1. tetragonal niobium silicide (Nb3Si) (I-4), 600 K: r²SCAN upper cut-off frequency enclosing 50% of the integrated spectral thermal conductivity κ(ω) for 100 nm grains 68 cm^-1, upper cut-off frequency enclosing 90% of the integrated spectral thermal conductivity κ(ω) for 100 nm grains 148 cm^-1
2. cubic silver manganese chromium selenide (AgMnCr4Se8) (F-43m), 300 K: r²SCAN upper cut-off frequency enclosing 50% of the integrated spectral thermal conductivity κ(ω) for 100 nm grains 47 cm^-1, upper cut-off frequency enclosing 90% of the integrated spectral thermal conductivity κ(ω) for 100 nm grains 122 cm^-1
3. Au3NbTe4 (P-43m), at 300 K: r2SCAN+rVV10 upper cut-off frequency enclosing 50% of the integrated spectral thermal conductivity κ(ω) for 100 nm grains 24 cm^-1, upper cut-off frequency enclosing 90% of the integrated spectral thermal conductivity κ(ω) for 100 nm grains 38 cm^-1
4. LuBiO4 (C2/c), at 300 K: r²SCAN upper cut-off frequency enclosing 50% of the integrated spectral thermal conductivity κ(ω) for 100 nm grains 73 cm^-1, upper cut-off frequency enclosing 90% of the integrated spectral thermal conductivity κ(ω) for 100 nm grains 317 cm^-1